Computed values

1. BaZnO2 (space group P3121), ion: H, by: interstitial, directions: 3: a learned potential (on structures that it relaxed and DFT didn't) migration barrier for interstitial H in all three directions, by a learned potential 0.57 eV